{"compound": "tetragonal tungsten digermanide", "space_group": "I4/mmm", "method": "MS0", "D(E) averaged from about 0.2 eV below to about 0.2 eV above EF [states/eV per atom]": 0.250, "average Fermi velocity [10⁵ m/s]": 4.632}
{"compound": "orthorhombic Au2SnSrZn", "space_group": "F222", "system": "F222-ordered", "method": "r2SCAN", "average volume per atom [Å³ per atom]": 23}